Simulation summary

1. mercury zinc telluride Hg₃ZnTe₄ in I4̄2m: r²SCAN+rVV10 bulk elastic modulus 45 GPa
2. Sr₄As₂O in I4/mmm: r2SCAN atomic volume 27.4 Å³/atom